First-principles data

Task: estimate the SevenNet-0 (machine-learned potential) result for Sn2HfSiO8 [Pmmm].
Answer: volume 11 A^3/atom

Q: What does GGA-PBEsol give for AuTa4 [Fmmm]?
A: The electronic density of states near the Fermi level (within about 0.2 eV) is 0.972 states/eV per atom.